DFT results

With DFT (r2SCAN), we obtain for Ca3Sc4O9 (#146) an E_form of -3.56 eV/atom.
Calculations on AuB (#164) with DFT (LDA) (remark: doubtful: it includes the strain energy of another functional's geometry) yield an E_form of 0.50 eV/atom.
Calculations on Cu2In (#227) with MS-PBEl yield an E_form of -0.04 eV/atom. Measurements on Cu2In (η, P63/mmc) find a formation enthalpy of -24 kJ/mol.
With PET-OMAD-S (machine-learned potential), we obtain for CdCu6In (#187) an E_form of 0.01 eV/atom.
Calculations on Pb4S3Te (Cmmm) with optB88-vdW (remark: doubtful: it includes the strain energy of another functional's geometry) yield an E_form of -0.61 eV/atom.
With AM05, we obtain for VAu (#11) (remark: doubtful: it includes the strain energy of another functional's geometry) an E_form of 0.00 eV/atom.
With optB88-vdW, we obtain for NiPdAgIn (#47) an E_form of -0.16 eV/atom.
With LAK, we obtain for WNbFe (#74) (remark: doubtful: it includes the strain energy of another functional's geometry) an E_form of 0.47 eV/atom.